We ran RPBE//rev-vdW-DF2 on the reaction Rh(CH2CHCHCH2)(Cp)* → Rh(cyclo[CCHCHCHCH])(CH2CHCHCH2)* + H* on Rh(111) precovered with 1.9 (Cp) per nm² (A = 1.57 nm²) and found that its apparent activation energy relative to the gas-phase reactant is 2.04 eV and its transition-state destabilisation relative to the clean surface, both energies referenced to the gas (positive = less stable) is 1.92 eV.
We ran RPBE//rev-vdW-DF2 on the SiH3–Cl bond-breaking step SiH3Cl* → SiH3* + Cl* on Si-terminated CoSi2(111) with 3.4 acac nm⁻² preadsorbed (1.49 nm² cell, acac: acetylacetonate) (remark: the layer has a lower arrangement that the search missed; the surface itself rearranges; the layer rearranges into a higher form than its reference, and a lower one may exist; only an estimate, as no saddle converged) and found that its apparent activation energy relative to the gas-phase reactant is 1.68 eV.
When HCOOH* → HCO* + OH* on CH2CHCH2/Ir(211) (CH2CHCH2 precoverage = 1.8 nm⁻²) (A = 1.09 nm²) is calculated with RPBE//rev-vdW-DF2 (remark: any barrier to entering the layer is left out), the apparent activation energy relative to the gas-phase reactant is 0.38 eV.
We ran rev-vdW-DF2 on the reaction MoH2Cp2* → MoH2(cyclo[CCHCHCHCH])(Cp)* + H* on Mo(110) precovered with 10.3 CO per nm² (1.75 nm² cell) (remark: this method missed its lab check on clean surfaces' barriers; the barrier may be far too high, as the path may not begin at the reactant's lowest pose; any barrier to entering the layer is left out) and found that its apparent activation energy relative to the gas-phase reactant is -1.02 eV.